Calculated properties

Crystal & Symmetry & Case & Method & Result \\
\hline
C3H12AlN & R3m, rhombohedral & (11-20) in-plane biaxial strain of +2.4% & DFT-LDA & E(ε) − E(0) 0.027 meV atom⁻¹; avg. in-plane stress (+ = tension) 0.042 GPa \\
Ba2HfTaO6 & P4/mmm & -2% biaxial strain in the (110) plane & MACE-MPA-0 (machine-learned potential) & E(ε) − E(0) 11.94 meV atom⁻¹; avg. in-plane stress (+ = tension) -6.917 GPa \\
chalcopyrite CuGaS2 & - & -3% strain along [110], no Poisson relaxation & CHGNet 0.3.0 (machine-learned potential) & E(ε) − E(0) 4.676 meV atom⁻¹; uniaxial stress σ (positive in tension) -2.536 GPa \\
Sn3Pb3S2Te4 & Pm & -1% uniaxial strain along [100] & N12 & E(ε) − E(0) 0.382 meV atom⁻¹; uniaxial stress σ (positive in tension) -0.369 GPa \\
YNiSb & F-43m & -0.8% biaxial strain in the (001) plane & PET-MAD-S 1.6 (machine-learned potential) & E(ε) − E(0) 1.769 meV atom⁻¹; avg. in-plane stress (+ = tension) -1.738 GPa \\
LuF3 & Pm-3m, cubic & +1.2% strain applied along the [001] axis & DFT (PBEsol) & E(ε) − E(0) 1.509 meV atom⁻¹; uniaxial stress σ (positive in tension) 2.556 GPa \\
Ru & Fm-3m, cubic & ε_biax = +1% in the (111) plane, all other strains zero & EAM (force field) & E(ε) − E(0) 8.781 meV atom⁻¹; avg. in-plane stress (+ = tension) 10.17 GPa \\
RuAl2 & I4/mmm, tetragonal & +1% strain along [001], no Poisson relaxation & revTPSS & E(ε) − E(0) 1.162 meV atom⁻¹; uniaxial stress σ (positive in tension) 2.749 GPa \\
orthorhombic-I ZrO2 & - & +1.5% shear deformation between [010] and [001] & rigid-ion Morse (force field) & E(ε) − E(0) 1.266 meV atom⁻¹; σ_shear 2.381 GPa \\
Ag2HgSnSTe3 & Cm, monoclinic & ε_biax = +1.6% in the (010) plane, all other strains zero & r2SCAN meta-GGA & E(ε) − E(0) 4.264 meV atom⁻¹; avg. in-plane stress (+ = tension) 1.332 GPa \\
RaAs2O6 & P-31m, trigonal & +2.4% strain applied along the [1-100] axis & r2SCAN meta-GGA & E(ε) − E(0) 4.479 meV atom⁻¹; uniaxial stress σ (positive in tension) 4.475 GPa \\
Cs4RbCuSb2 & R-3m & +2% uniaxial strain along [1-100] & DFT (PBEsol) & E(ε) − E(0) 0.310 meV atom⁻¹; uniaxial stress σ (positive in tension) 0.108 GPa \\